{"compound": "Mg3Y2Au2", "space_group": "Cmmm", "method": "DFT (LDA)", "formation energy per atom [eV atom⁻¹]": -0.51}
{"compound": "Hf4PdPtNi2Si4", "space_group": "Pm", "method": "DFT (LDA)", "formation energy per atom [eV atom⁻¹]": -0.89}
{"compound": "Co2AuCu3Sn6 intermetallic", "space_group": "P312", "method": "DFT-PBEsol", "formation energy per atom [eV atom⁻¹]": -0.09}
{"compound": "strontium vanadium oxide (SrV4O10)", "space_group": "P-1", "method": "DFT-PBEsol", "formation energy per atom [eV atom⁻¹]": -2.58}
{"compound": "magnesium beryllium lead phosphide (MgBePb2P4)", "space_group": "I-4", "method": "DFT-PBEsol", "formation energy per atom [eV atom⁻¹]": -0.03}
{"compound": "BeZn3Te3S", "space_group": "R3m", "method": "DFT-r2SCAN", "formation energy per atom [eV atom⁻¹]": -0.61}
{"compound": "TiNbTa4Ni2Al16", "space_group": "Fmm2", "method": "DFT-PBEsol", "formation energy per atom [eV atom⁻¹]": -0.24}
{"compound": "lanthanum nickel oxide (La2NiO4)", "space_group": "Cmce", "method": "DFT-PBEsol", "formation energy per atom [eV atom⁻¹]": -2.72}